{"formula": "orthorhombic HoErOsB6", "sg": "No. 55", "case": "(0 4 1) surface", "xc": "r²SCAN+rVV10", "E_vac − E_F [eV]": 4.04}
{"formula": "hexagonal Nb2Ni3Si", "sg": "No. 194", "xc": "r2SCAN meta-GGA", "average volume per atom [A^3/atom]": 12.9}
{"formula": "monoclinic SrCa3Cd2O6", "sg": "No. 12", "xc": "r2SCAN meta-GGA", "magnetic moment [Bohr magnetons per atom]": 0.00}
{"formula": "triclinic Hf10TaNbSi20As4", "sg": "No. 2", "xc": "r2SCAN meta-GGA", "average volume per atom [A^3/atom]": 16.4}
{"formula": "hexagonal La2Pd12P7", "sg": "No. 174", "xc": "r²SCAN+rVV10", "D_calc [g/cc]": 8.83, "signed distance to the hull of all other phases (positive above) [meV per atom]": 31, "atomisation energy per atom [eV/atom]": 4.90, "Fermi-level density of states [per eV per atom]": 0.46}
{"formula": "Zr2Fe3Al", "sg": "R-3m", "xc": "r2SCAN meta-GGA", "D_calc [g/cc]": 6.81, "signed distance to the hull of all other phases (positive above) [meV per atom]": 15, "atomisation energy per atom [eV/atom]": 5.12, "Fermi-level density of states [per eV per atom]": 0.78}
{"formula": "tetragonal ScRh2Sb", "sg": "No. 139", "xc": "r2SCAN meta-GGA", "D_calc [g/cc]": 9.41, "signed distance to the hull of all other phases (positive above) [meV per atom]": 25, "atomisation energy per atom [eV/atom]": 5.23, "Fermi-level density of states [per eV per atom]": 0.37}
{"formula": "trigonal MoAs2Te2", "sg": "No. 143", "xc": "optB86b-vdW", "magnetic moment [Bohr magnetons per atom]": 0.00}
{"formula": "Y3Cu4Al2", "sg": "Amm2", "xc": "r2SCAN meta-GGA", "formation energy from the elements [eV/atom]": -0.38}
{"formula": "monoclinic Ag2InGaTe2Se2", "sg": "No. 5", "case": "Se vacancy", "xc": "the study of a defect in DD-RSH-CAM (with r²SCAN+rVV10's lattice and size correction)", "DD-RSH-CAM acceptor ionisation energy of the defect, measured from the valence band edge [eV]": 1.32, "energy distance from the anion vacancy's deepest charge transition level to the closer band edge with the DD-RSH-CAM hybrid functional [eV]": 0.53, "depth of the defect donor level below the conduction band edge (DD-RSH-CAM functional) [eV]": 0.99}
{"formula": "monoclinic NaTl11Sr12Br24Cl12", "sg": "No. 8", "case": "non-spin-polarized", "xc": "r²SCAN+rVV10", "formation energy from the elements [eV/atom]": -1.98}
{"formula": "Y2Mg7Sn", "sg": "P4/mmm", "xc": "r2SCAN meta-GGA", "magnetic moment [Bohr magnetons per atom]": 0.00}
{"formula": "trigonal Al6O", "sg": "No. 156", "xc": "r²SCAN+rVV10", "shear modulus μ [GPa]": 56, "elastic modulus (E) [GPa]": 142}
{"formula": "orthorhombic tetraindium triselenide (In4Se3)", "sg": "No. 58", "case": "H interstitial defect", "xc": "r²SCAN+rVV10, against HSE06's band edges", "H⁺ interstitial formation energy at the valence band edge [eV]": 0.75}
{"formula": "Sc6Al4N3", "sg": "P4/mmm", "xc": "r2SCAN meta-GGA", "remark": "the magnetic order is undecided", "highest magnetic moment on any atom [Bohr magnetons]": 0.24, "J_s [T]": 0.03, "abs((N_↑ − N_↓)/(N_↑ + N_↓)) at E_F [%]": 5}
{"formula": "cubic Li4MgZn3N4", "sg": "No. 215", "xc": "QSGW with the vertex", "fundamental gap from vertex-corrected quasiparticle self-consistent GW [eV]": 3.23, "minimum direct band gap from QSGW with vertex corrections [eV]": 3.23}